Simulation summary

Task: estimate the LAK on r2SCAN geometries result for an O atom (bonded to 1 In, 1 Ga and 1 Zn at 1.83 to 2.10 Å) in amorphous InGaZnO4 generated with a cooling rate of 270 K/ps (defect-free, quenched sample 1) (remark: such values missed their lab check; a learned potential made the glass; the sign means little, as η is near 1).
Answer: quadrupole coupling C_Q of ¹⁷O -2.23 MHz